Calculated properties

AsCsHgSe3 [P2_1/c, no. 14] by HSE → calculated Eg 2.3 eV
In4Sn [C2/m, no. 12] by HSE → calculated Eg 0.0 eV
InMgPt [F-43m, no. 216] by r²SCAN → calculated Eg 0.0 eV
Ag3BaIn3 [Pmmn, no. 59] by r²SCAN → calculated Eg 0.0 eV
Cl6Mn2Zn [C2/c, no. 15] by HSE → calculated Eg 4.9 eV
pyrochlore Nd2O7Pt2 by HSE (remark: 4f levels left out) → calculated Eg 2.7 eV
FeKMn3O8 [Cm, no. 8] by r2SCAN+U → calculated Eg 1.6 eV
monoclinic Bi2O11Te4 by HSE → calculated Eg 4.1 eV
Ag2Sn7Sr3 [P2/m, no. 10] by r²SCAN → calculated Eg 0.0 eV
layered double perovskite BaCo2LaO6 by HSE → calculated Eg 0.0 eV
BiLiOSr2 [P4/mmm, no. 123] by HSE → calculated Eg 0.5 eV
Y4C3 [I-43d] by GW (G₀W₀@r2SCAN) → calculated Eg 1.1 eV
PbSe2Sn [P4/mmm, no. 123] by HSE → calculated Eg 0.0 eV
Cu17Mg7O24 [Pmm2, no. 25] by HSE → calculated Eg 2.8 eV
LiCuScF6 [P42nm] by HSE → calculated Eg 4.5 eV
ilmenite-type Cl3MgNa by HSE → calculated Eg 6.8 eV
AgSr2Zn [Fm-3m, no. 225] by r²SCAN → calculated Eg 0.0 eV
KSe2Sm [R-3m, no. 166] by HSE (remark: 4f levels left out) → calculated Eg 2.6 eV
AgPuS4Sc [Imma, no. 74] by HSE → calculated Eg 1.3 eV
RbBa2MnCl8 [P-1] by r2SCAN+U+rVV10 → calculated Eg 0.8 eV
CuMg14CoO16 [Pmmm] by HSE → calculated Eg 3.0 eV
(O2)PtF6 [R-3] by HSE → calculated Eg 0.1 eV
Au14CuPd [P4/mmm, no. 123] by r²SCAN → calculated Eg 0.0 eV
olivine-type beryllium aluminate by HSE → calculated Eg 8.3 eV [lab value: band gap = 9.0 eV (approximate value)]
MnRh5S8 [F-43m, no. 216] by HSE → calculated Eg 0.9 eV
Mn3OF5 [P-1] by HSE → calculated Eg 1.6 eV
Cm2TeI2 [R-3m, no. 166] by HSE → calculated Eg 0.0 eV
KLuTe2 [R-3m, no. 166] by r2SCAN+rVV10 → calculated Eg 1.6 eV
Ba4Bi3InO12 [Im-3m, no. 229] by HSE → calculated Eg 0.0 eV
C12H12Br2CuN2 [C2/c] by HSE → calculated Eg 2.9 eV
Br2F4GeRb2 [I4/mmm, no. 139] by HSE → calculated Eg 5.3 eV
O24Sc7V9 [P1, no. 1] by HSE → calculated Eg 2.5 eV